Computed values

We ran DFT-HSE06 on ZrFeCo4 in F-43m (biaxial ε∥ = -1.2%, (001) plane) and found that its DOS near EF (about ±0.2 eV) is 0.450 states/eV per atom, its DOS spin polarization near EF is -15.45 % and its maximum local spin moment is 3.290 μ_B.
When Nb2W2CN2 in Imm2 is calculated with WC, the DOS near EF (about ±0.2 eV) is 0.360 states/eV per atom.